* ZrSi2O6 (21-30) surface [P-31m, No. 162]: r²SCAN surface energy γ 1.62 J m⁻²
* La4As3 [I-43d], (110) surface: r²SCAN surface energy γ 0.95 J m⁻²
* intermetallic AuCd (210) surface [P2_13, No. 198]: r²SCAN surface energy γ 0.81 J m⁻²
* BaMgSe2 [Pnma], (102) surface: r2SCAN+rVV10 surface energy γ 0.61 J m⁻²
* PdSi2P3 (100) surface [Imm2, No. 44]: r²SCAN surface energy γ 0.91 J m⁻²
* strontium scandium titanium oxide Sr7Sc6TiO18 [R-3, No. 148], (14-50) surface: r²SCAN surface energy γ 1.27 J m⁻²
* Cs6CdBr6Cl2 [Fm-3m], (210) surface: r2SCAN+rVV10 surface energy γ 0.19 J m⁻²
* lanthanum gadolinium oxide La4GdO7 [R-3m, No. 166], (01-12) surface: r²SCAN surface energy γ 0.64 J m⁻²